r2SCAN+rVV10 run on MnNiF₆ in #148, Mn-site Ti (Ti_Mn), 1 out of 4 finished: energy of substitution = -4.8 eV
PBEsol run on Sc2Hf2Ir3 in R-3m, Ag substituting for Ir (11-fold site), 1 in 21 finished: energy of substitution = 2.4 eV
optB88-vdW run on LaPtSn2 in P21/m, Al substituting for Sn (site 1 of 3), 1 in 16 finished: energy of substitution = -0.5 eV
HSE06 run on Mg₄IrRhGe₂ in #187, Ge-site Al (Al_Ge) (next to 3 Ir), 1 out of 8 finished: energy of substitution = -0.2 eV
HSE06 run on Ca₃BPO₃ in #194, B-site Al (Al_B), 1 out of 6 finished: energy of substitution = 1.7 eV
rev-vdW-DF2 run on Pd₃AuBi₂Sb₆ in #148, Bi-site Pb (Pb_Bi), 1 out of 8 (remark: doubtful: it includes the strain energy of another functional's geometry) finished: energy of substitution = 0.2 eV
r²SCAN run on Mn2VPO7 in Cm, Fe substituting for Mn, 1 in 8 finished: energy of substitution = 1.7 eV
AM05 run on magnesium silicide in #225, Mg-site Pb (Pb_Mg), 1 out of 16 (remark: doubtful: it includes the strain energy of another functional's geometry) finished: energy of substitution = 1.1 eV
PBEsol run on BeCd₃S₄ in #215, S-site Bi (Bi_S), 1 out of 16 finished: energy of substitution = 3.4 eV
LDA run on IrSn₂ in #225, Sn-site W (W_Sn), 1 out of 16 (remark: doubtful: it includes the strain energy of another functional's geometry) finished: energy of substitution = 0.7 eV
LDA run on gamma-TiAl in P4/mmm, Fe substituting for Al, 1 in 16 (remark: doubtful: it includes the strain energy of another functional's geometry) finished: energy of substitution = 0.4 eV
PET-MAD-S 1.6 (machine-learned potential) run on Hf3Zr3CN3 in P1, Ta substituting for Zr (next to 2 C and 4 N), 1 in 9 finished: energy of substitution = 1.2 eV